Computed values

Li4Sr3Ge2N6 (space group C2/m) by Meep, on r²SCAN with the gap of HSE06 → extinction ratio of the wire grid at 193 nm 42.9 dB, transmission of the wire grid at 193 nm 27 %
AlZnON (space group #160), temperature: 300, grain: 20, mass of: Al, mass: 69.7 by Boltzmann equation in PET-MAD, on a structure that the potential relaxed and DFT didn't, with Al's mass set to 69.7 → proportion of lattice thermal conductivity due to intermode tunnelling at room temperature (Boltzmann transport, ML interatomic potential, modified mass for one element) 0.68 %, 4ph share of the total scattering rate of heat-carrying phonons at room temperature (phonon BTE with an ML potential, mass substitution on one element) 4.8 %, κ-weighted median phonon MFP at room temperature with mass substitution on one element (Boltzmann transport, ML force field) 228.3 nm, a-axis phonon thermal conductivity κph at room temperature (Boltzmann transport, machine-learned force field, one element's mass artificially changed) 69.53 W/mK, BTE-calculated LTC along the b axis at room temperature using a machine-learned force field with one element assigned a different mass 69.53 W/mK, phonon thermal conductivity in the c direction at room temperature from the Boltzmann transport equation using a machine-learned interatomic potential, with one element's mass altered 61.33 W/mK
Al6WO12 (space group R-3), (0001) surface by r²SCAN → ionisation energy 5.26 eV
Cu2BaO4 (space group #88), temperature: 300 by Boltzmann equation in PET-MAD, on a structure that the potential relaxed and DFT didn't → relative coherence contribution to the lattice thermal conductivity at room temperature (BTE, machine-learned potential) 4.83 %, 4ph share of the total scattering rate of heat-carrying phonons at room temperature (phonon BTE with an ML potential) 5.0 %, phonon mean free path at 50% cumulative lattice thermal conductivity at room temperature (BTE, machine-learning potential) 38.2 nm, 300 K lattice thermal conductivity (LTC) along a from the Peierls–Boltzmann equation using a machine-learned potential 6.48 W/mK, lattice contribution to the thermal conductivity along b at room temperature (Boltzmann transport, ML interatomic potential) 6.48 W/mK, c-axis lattice thermal conductivity at room temperature from the Boltzmann transport equation with a machine-learned potential 5.72 W/mK